* reaction MoCl5(g) + 9 SiH2I2(g) → MoSi2(s) + 9/2 SiI4(g) + 5/2 SiCl2(g) + 9 H2(g): rev-vdW-DF2 (remark: this method missed its lab check, putting depositions too far uphill) ΔE_elec of reaction -1.61 eV, Gibbs reaction energy at 200 °C, all gases at 1 bar each -4.57 eV, Gibbs reaction energy at 300 °C, all gases at 1 bar each -5.11 eV, Gibbs reaction energy at 400 °C, all gases at 1 bar each -5.65 eV
* reaction Ru(hfac)2(CO)2(g) + 5/3 O3(g) → Ru(s) + 2 CF3CHO(g) + 3 CF2O(g) + CO2(g) + 4 CO(g), hfac: hexafluoroacetylacetonate: r2SCAN+rVV10//rev-vdW-DF2 (remark: this method missed its lab check, putting depositions too far uphill) ΔE_elec of reaction -6.49 eV, Gibbs reaction energy at 200 °C, all gases at 1 bar each -12.98 eV, Gibbs reaction energy at 300 °C, all gases at 1 bar each -14.23 eV, Gibbs reaction energy at 400 °C, all gases at 1 bar each -15.46 eV
* reaction Ni(Me-amd)2(g) + 2 Al(CH3)3(g) → Ni(s) + 2 Al(Me-amd)(CH3)2(g) + C2H6(g), Me-amd: N,N'-dimethylacetamidinate: r2SCAN+rVV10//rev-vdW-DF2 (remark: this method missed its lab check, putting depositions too far uphill) ΔE_elec of reaction -4.74 eV, Gibbs reaction energy at 200 °C, all gases at 1 bar each -4.32 eV, Gibbs reaction energy at 300 °C, all gases at 1 bar each -4.27 eV, Gibbs reaction energy at 400 °C, all gases at 1 bar each -4.20 eV
* reaction Ni(EtCp)2(g) + SiH4(g) → NiSi(s) + EtCpH(g) + cyclo[C(CHCH3)CHCHCHCH](g) + 2 H2(g), EtCpH: 1-ethylcyclopentadiene: r2SCAN+rVV10//rev-vdW-DF2 (remark: this method missed its lab check, putting depositions too far uphill) ΔE_elec of reaction -0.40 eV, Gibbs reaction energy at 200 °C, all gases at 1 bar each -1.76 eV, Gibbs reaction energy at 300 °C, all gases at 1 bar each -2.01 eV, Gibbs reaction energy at 400 °C, all gases at 1 bar each -2.27 eV
* reaction TiI4(g) + SiCl4(g) + 4 H2(g) → TiSi(s) + 4 HCl(g) + 4 HI(g): rev-vdW-DF2 (remark: this method missed its lab check, putting depositions too far uphill) ΔE_elec of reaction 5.89 eV, Gibbs reaction energy at 200 °C, all gases at 1 bar each 4.30 eV, Gibbs reaction energy at 300 °C, all gases at 1 bar each 3.99 eV, Gibbs reaction energy at 400 °C, all gases at 1 bar each 3.69 eV
* Co(s) growth from the gas-phase reactants Co(CH2CHCH2)(CO)3 + 3 O3 with 6 CO2 and 5/2 H2 as gaseous by-products: optB88-vdW//rev-vdW-DF2 (remark: this method missed its lab check, putting depositions too far uphill) ΔE_elec of reaction -23.06 eV, Gibbs reaction energy at 200 °C, all gases at 1 bar each -25.76 eV, Gibbs reaction energy at 300 °C, all gases at 1 bar each -26.27 eV, Gibbs reaction energy at 400 °C, all gases at 1 bar each -26.77 eV
* reaction 11/2 Al(N(CH3)2)3(g) + Ni(CH2CHCH2)Cp(g) → NiAl3(s) + 5/2 AlCp(g) + 12 CH3NCH2(g) + 9/2 HCN(g) + 16 H2(g): r2SCAN+rVV10//rev-vdW-DF2 (remark: this method missed its lab check, putting depositions too far uphill) ΔE_elec of reaction 33.38 eV, Gibbs reaction energy at 200 °C, all gases at 1 bar each 9.37 eV, Gibbs reaction energy at 300 °C, all gases at 1 bar each 5.32 eV, Gibbs reaction energy at 400 °C, all gases at 1 bar each 1.24 eV
* reaction Ru(acac)3(g) + 3 Al(C2H5)3(g) → RuAl(s) + 2 Al(C2H5)2(acac)(g) + 3/4 CHCCCH(g) + 5 C2H4(g) + 2 CO(g) + 21/4 H2(g), acac: acetylacetonate: rev-vdW-DF2 (remark: this method missed its lab check, putting depositions too far uphill) ΔE_elec of reaction 4.85 eV, Gibbs reaction energy at 200 °C, all gases at 1 bar each -3.67 eV, Gibbs reaction energy at 300 °C, all gases at 1 bar each -5.14 eV, Gibbs reaction energy at 400 °C, all gases at 1 bar each -6.61 eV
* the reaction Cu(P(CH3)3)Cp(g) + 5/18 Al(C2H5)3(g) → Cu(s) + 5/18 Al(C2H5)2Cp(g) + 5/6 CpH(g) + P(CH3)3(g): RPBE//rev-vdW-DF2 (remark: this method missed its lab check, putting depositions too far uphill) ΔE_elec of reaction -0.12 eV, Gibbs reaction energy at 200 °C, all gases at 1 bar each -0.66 eV, Gibbs reaction energy at 300 °C, all gases at 1 bar each -0.75 eV, Gibbs reaction energy at 400 °C, all gases at 1 bar each -0.85 eV
* the reaction Ni(iPr-amd)2(g) + Al(CH3CH(CH2)CH3)3(g) → NiAl(s) + 2 CH3CH(CH3)NC(CH3)NC(CH3)CH3(g) + 3 CH3C(CH2)CH3(g) + 5/2 H2(g), iPr-amd: N,N'-diisopropylacetamidinate: RPBE//rev-vdW-DF2 (remark: this method missed its lab check, putting depositions too far uphill) ΔE_elec of reaction 0.19 eV, Gibbs reaction energy at 200 °C, all gases at 1 bar each -4.70 eV, Gibbs reaction energy at 300 °C, all gases at 1 bar each -5.56 eV, Gibbs reaction energy at 400 °C, all gases at 1 bar each -6.42 eV
* the reaction Ni(iPr-dad)2(g) + 2 H2(g) + 2 SiH4(g) → NiSi2(s) + 8 C2H4(g) + 4 NH3(g), iPr-dad: 1,4-diisopropyl-1,4-diazabutadiene: optB88-vdW//rev-vdW-DF2 (remark: this method missed its lab check, putting depositions too far uphill) ΔE_elec of reaction 2.00 eV, Gibbs reaction energy at 200 °C, all gases at 1 bar each -3.56 eV, Gibbs reaction energy at 300 °C, all gases at 1 bar each -4.78 eV, Gibbs reaction energy at 400 °C, all gases at 1 bar each -5.97 eV
* formation of Ti5Si3(s) + 13 CH3NCH2(g) + 10 SiF2(g) + 26 H2(g) from 5 TiF4(g) + 13 SiH3N(CH3)2(g): optB88-vdW//rev-vdW-DF2 (remark: this method missed its lab check, putting depositions too far uphill) ΔE_elec of reaction 30.82 eV, Gibbs reaction energy at 200 °C, all gases at 1 bar each 8.16 eV, Gibbs reaction energy at 300 °C, all gases at 1 bar each 4.16 eV, Gibbs reaction energy at 400 °C, all gases at 1 bar each 0.12 eV
* reaction NbH3Cp2(g) + 2 SiHCl3(g) + 3/2 H2(g) → NbSi2(s) + 2 CpH(g) + 6 HCl(g): optB88-vdW//rev-vdW-DF2 (remark: this method missed its lab check, putting depositions too far uphill) ΔE_elec of reaction 4.55 eV, Gibbs reaction energy at 200 °C, all gases at 1 bar each 2.14 eV, Gibbs reaction energy at 300 °C, all gases at 1 bar each 1.63 eV, Gibbs reaction energy at 400 °C, all gases at 1 bar each 1.14 eV
* the reaction Co(iPr-amd)2(g) + 2 SiHCl3(g) → CoSi(s) + 2 CH3CH(CH3)NC(CH3)NC(CH3)CH3(g) + SiCl4(g) + H2(g) + 2 HCl(g), iPr-amd: N,N'-diisopropylacetamidinate: rev-vdW-DF2 (remark: this method missed its lab check, putting depositions too far uphill) ΔE_elec of reaction 0.81 eV, Gibbs reaction energy at 200 °C, all gases at 1 bar each -1.70 eV, Gibbs reaction energy at 300 °C, all gases at 1 bar each -2.14 eV, Gibbs reaction energy at 400 °C, all gases at 1 bar each -2.59 eV
* reaction 2 Ru(Me-amd)2(CO)2(g) + 6 SiH3Cl(g) → Ru2Si3(s) + 4 CH3NCCH2(g) + 3 SiCl2(g) + 4 HCN(g) + 4 CO(g) + 15 H2(g), Me-amd: N,N'-dimethylacetamidinate: rev-vdW-DF2 (remark: this method missed its lab check, putting depositions too far uphill) ΔE_elec of reaction 18.32 eV, Gibbs reaction energy at 200 °C, all gases at 1 bar each 1.34 eV, Gibbs reaction energy at 300 °C, all gases at 1 bar each -1.64 eV, Gibbs reaction energy at 400 °C, all gases at 1 bar each -4.65 eV
* reaction MoBr4(g) + NH3(g) → MoN(s) + 1/2 Br2(g) + 3 HBr(g): rev-vdW-DF2 (remark: this method missed its lab check, putting depositions too far uphill) ΔE_elec of reaction 0.96 eV, Gibbs reaction energy at 200 °C, all gases at 1 bar each -0.07 eV, Gibbs reaction energy at 300 °C, all gases at 1 bar each -0.21 eV, Gibbs reaction energy at 400 °C, all gases at 1 bar each -0.35 eV
* reaction 4.362 W(s) + N2O(g) → 0.02128 W17O47(s) + 2 W2N(s): rev-vdW-DF2 (remark: not checked against measurements) ΔE_elec of reaction -4.98 eV, Gibbs reaction energy at 200 °C, all gases at 1 bar each -4.14 eV, Gibbs reaction energy at 300 °C, all gases at 1 bar each -3.96 eV, Gibbs reaction energy at 400 °C, all gases at 1 bar each -3.78 eV
* reaction 6/13 ZrAl3(s) + Al(CH3)2Cl(g) → 0.5128 Al4C3(s) + 1/3 AlCl3(s) + 6/13 ZrC(s) + 3 H2(g): r2SCAN+rVV10//rev-vdW-DF2 (remark: this method missed its lab check, putting depositions too far uphill) ΔE_elec of reaction -0.20 eV, Gibbs reaction energy at 200 °C, all gases at 1 bar each -1.28 eV, Gibbs reaction energy at 300 °C, all gases at 1 bar each -1.39 eV, Gibbs reaction energy at 400 °C, all gases at 1 bar each -1.52 eV
* the reaction 2 AlH(CH3)2(g) + RuO4(g) → RuAl2(s) + 4 CO(g) + 7 H2(g): RPBE//rev-vdW-DF2 (remark: this method missed its lab check, putting depositions too far uphill) ΔE_elec of reaction -0.80 eV, Gibbs reaction energy at 200 °C, all gases at 1 bar each -6.27 eV, Gibbs reaction energy at 300 °C, all gases at 1 bar each -7.19 eV, Gibbs reaction energy at 400 °C, all gases at 1 bar each -8.11 eV
* reaction Sc(Me-amd)Cp2(g) + SiH4(g) → ScSi(s) + 5/2 CpH(g) + 3/2 HCN(g) + 13/4 H2(g) + 1/4 N2(g), Me-amd: N,N'-dimethylacetamidinate: r2SCAN+rVV10//rev-vdW-DF2 (remark: this method missed its lab check, putting depositions too far uphill) ΔE_elec of reaction 6.53 eV, Gibbs reaction energy at 200 °C, all gases at 1 bar each 2.37 eV, Gibbs reaction energy at 300 °C, all gases at 1 bar each 1.62 eV, Gibbs reaction energy at 400 °C, all gases at 1 bar each 0.89 eV
* reaction Cu(P(CH3)3)(acac)(g) + 3 Al(CH3)3(g) → CuAl2(s) + Al(acac)(CH3)2(g) + P(CH3)3(g) + 7 CH3(g), acac: acetylacetonate: optB88-vdW//rev-vdW-DF2 (remark: this method missed its lab check, putting depositions too far uphill) ΔE_elec of reaction 9.73 eV, Gibbs reaction energy at 200 °C, all gases at 1 bar each 6.15 eV, Gibbs reaction energy at 300 °C, all gases at 1 bar each 5.53 eV, Gibbs reaction energy at 400 °C, all gases at 1 bar each 4.92 eV
* reaction 65/3 CuAl2(s) + Cu(hfac)(cod)(g) → 2/3 Al2O3(s) + 13/3 Al4C3(s) + 2 AlF3(s) + 68/3 CuAl(s) + 13/2 H2(g), cod: 1,5-cyclooctadiene, hfac: hexafluoroacetylacetonate: RPBE//rev-vdW-DF2 (remark: this method missed its lab check, putting depositions too far uphill) ΔE_elec of reaction -21.44 eV, Gibbs reaction energy at 200 °C, all gases at 1 bar each -24.32 eV, Gibbs reaction energy at 300 °C, all gases at 1 bar each -24.55 eV, Gibbs reaction energy at 400 °C, all gases at 1 bar each -24.79 eV
* reaction 76/5 Ti5Si3(s) + Ti(CH3)2Cp2(g) → 57/5 Ti5Si4(s) + 8 TiH2(s) + 12 TiC(s): RPBE//rev-vdW-DF2 (remark: this method missed its lab check, putting depositions too far uphill) ΔE_elec of reaction -13.84 eV, Gibbs reaction energy at 200 °C, all gases at 1 bar each -12.68 eV, Gibbs reaction energy at 300 °C, all gases at 1 bar each -12.17 eV, Gibbs reaction energy at 400 °C, all gases at 1 bar each -11.64 eV
* deposition of W(s) from WBr5(g) and 5/3 NH3(g), releasing 5/6 N2(g) and 5 HBr(g): optB88-vdW//rev-vdW-DF2 (remark: this method missed its lab check, putting depositions too far uphill) ΔE_elec of reaction 2.59 eV, Gibbs reaction energy at 200 °C, all gases at 1 bar each 0.05 eV, Gibbs reaction energy at 300 °C, all gases at 1 bar each -0.35 eV, Gibbs reaction energy at 400 °C, all gases at 1 bar each -0.76 eV
* the reaction TiI4(g) + 6 SiH4(g) → TiSi2(s) + 4 SiH3I(g) + 6 H2(g): rev-vdW-DF2 (remark: this method missed its lab check, putting depositions too far uphill) ΔE_elec of reaction -0.21 eV, Gibbs reaction energy at 200 °C, all gases at 1 bar each -1.94 eV, Gibbs reaction energy at 300 °C, all gases at 1 bar each -2.26 eV, Gibbs reaction energy at 400 °C, all gases at 1 bar each -2.60 eV
* the reaction TaI5(g) + 3/2 [AlI3]2(g) + 7 H2(g) → Al3Ta(s) + 14 HI(g): RPBE//rev-vdW-DF2 (remark: this method missed its lab check, putting depositions too far uphill) ΔE_elec of reaction 10.90 eV, Gibbs reaction energy at 200 °C, all gases at 1 bar each 7.24 eV, Gibbs reaction energy at 300 °C, all gases at 1 bar each 6.57 eV, Gibbs reaction energy at 400 °C, all gases at 1 bar each 5.91 eV
* the reaction 7/2 [AlCl3]2(g) + ZrF4(g) + 21/2 H2(g) → ZrAl3(s) + 4 AlF(g) + 21 HCl(g): r2SCAN+rVV10//rev-vdW-DF2 (remark: this method missed its lab check, putting depositions too far uphill) ΔE_elec of reaction 33.17 eV, Gibbs reaction energy at 200 °C, all gases at 1 bar each 25.72 eV, Gibbs reaction energy at 300 °C, all gases at 1 bar each 24.22 eV, Gibbs reaction energy at 400 °C, all gases at 1 bar each 22.74 eV
* reaction Ti(N(CH3)2)3Cp(g) + [AlI3]2(g) + 3 H2(g) → TiAl(s) + AlCp(g) + 3/2 HN(CH3)2(g) + 3/2 CH3NCH2(g) + 6 HI(g): rev-vdW-DF2 (remark: this method missed its lab check, putting depositions too far uphill) ΔE_elec of reaction 10.47 eV, Gibbs reaction energy at 200 °C, all gases at 1 bar each 6.35 eV, Gibbs reaction energy at 300 °C, all gases at 1 bar each 5.58 eV, Gibbs reaction energy at 400 °C, all gases at 1 bar each 4.82 eV
* reaction 1/2 W(s) + SiH4(g) → 1/2 WSi2(s) + 2 H2(g): RPBE//rev-vdW-DF2 (remark: not checked against measurements) ΔE_elec of reaction -0.46 eV, Gibbs reaction energy at 200 °C, all gases at 1 bar each -0.96 eV, Gibbs reaction energy at 300 °C, all gases at 1 bar each -1.05 eV, Gibbs reaction energy at 400 °C, all gases at 1 bar each -1.15 eV
* reaction 54/5 CuAl(s) + Al(CH3CH(CH2)CH3)3(g) → 6/5 Cu9Al4(s) + 7/4 Al4C3(s) + 27/4 CH4(g): r2SCAN+rVV10//rev-vdW-DF2 (remark: this method missed its lab check, putting depositions too far uphill) ΔE_elec of reaction -3.94 eV, Gibbs reaction energy at 200 °C, all gases at 1 bar each -7.87 eV, Gibbs reaction energy at 300 °C, all gases at 1 bar each -8.57 eV, Gibbs reaction energy at 400 °C, all gases at 1 bar each -9.25 eV
* the reaction Pt(CH3)3Cp(g) + 73/8 O2(g) → Pt(s) + 8 CO2(g) + 19/4 H2(g) + 9/4 H2O(g): r2SCAN+rVV10//rev-vdW-DF2 (remark: this method missed its lab check, putting depositions too far uphill) ΔE_elec of reaction -37.01 eV, Gibbs reaction energy at 200 °C, all gases at 1 bar each -39.96 eV, Gibbs reaction energy at 300 °C, all gases at 1 bar each -40.46 eV, Gibbs reaction energy at 400 °C, all gases at 1 bar each -40.97 eV
* reaction Rh(MeCp)(chd)(g) + 33/4 O2(g) → Rh(s) + C6H6(g) + 6 CO2(g) + 9/2 H2O(g), chd: 1,3-cyclohexadiene: optB88-vdW//rev-vdW-DF2 (remark: this method missed its lab check, putting depositions too far uphill) ΔE_elec of reaction -34.94 eV, Gibbs reaction energy at 200 °C, all gases at 1 bar each -36.15 eV, Gibbs reaction energy at 300 °C, all gases at 1 bar each -36.44 eV, Gibbs reaction energy at 400 °C, all gases at 1 bar each -36.74 eV